## BF3 adsorbed on Si(110), with one H on each top Si atom, coverage 0.80 per nm², intact
r2SCAN+rVV10 results
remark: not checked against measurements
adsorption energy (negative if bound): -0.20 eV

## CF2 on clean NiSi(010) (Pnma setting, b the shortest axis), coverage 0.89 per nm², intact
rev-vdW-DF2 results
remark: not checked against measurements; the thin slab distorts; the surface is metastable, as it has a lower form; at best metastable, as a reacted form is lower in r2SCAN+rVV10; a bond of the surface opens
adsorption energy (negative if bound): -2.60 eV

## benzotriazole adsorbed on hydroxylated α-Al2O3(0001), with 15.3 bridging OH per nm², coverage 0.73 per nm², intact
rev-vdW-DF2//r2SCAN+rVV10 results
remark: not checked against measurements
adsorption energy (negative if bound): -0.94 eV

## MeOH adsorbed on Si0.5Ge0.5(100), with OH on each dimer's Si and H on its Ge, on alternate sides of the row, coverage 0.82 per nm², intact
r2SCAN+rVV10 results
remark: not checked against measurements; one random arrangement of the alloy
adsorption energy (negative if bound): -0.71 eV